With DFT-PBEsol, we obtain for Sr4Ca3 (space group I4/mmm) a lowest Γ-point phonon frequency excluding acoustic modes (imaginary reported as negative) of 48.84 cm^-1.